Calculated properties

| Formula | Space group | System | Method | Result |
|---|---|---|---|---|
| TaSi$_{2}$ (tantalum disilicide) | Cmcm | - | LDA | N(E$_{F}$) 0.439 states/eV per atom |
| Mn$_{4}$Ni$_{3}$Pd | Im$\bar{3}$m | under biaxial strain of +2% in the (111) plane | SevenNet-0 (machine-learned potential) | atomic volume 14 A^3/atom |
| MoSSe | - | two-dimensional crystal | PBE | calculated VBM–CBM gap 1.7 eV |
| A15 V$_{3}$Pb | Pm$\bar{3}$n | uniaxial strain ε = +0.8% along [111] | SevenNet-0 (machine-learned potential) | E$_{strain}$ 0.193 meV/atom; uniaxial stress (+ tensile, − compressive) 0.494 GPa |